Computed values

- Ge in place of Si at the interface of NiSi2(111) on Si(111), type B, 1.95×10¹⁴ per cm²: HSE06 (remark: an idealized interface; the same calculation in r2SCAN failed its lab check) electron barrier 0.85 eV, hole barrier 0.30 eV
- TiSi2 on Si(111), with segregated Al: r2SCAN with HSE06 band edges (remark: this method failed its lab check) electron barrier 0.50 eV, hole barrier 0.62 eV
- VZn$_3$/F-terminated diamond(001) Schottky contact: r2SCAN with HSE06 band edges (remark: this method failed its lab check) electron barrier 1.21 eV, hole barrier 4.09 eV
- interface between Co(0001) and LaOCl(001): r2SCAN+rVV10 with HSE06 band edges electron barrier 1.68 eV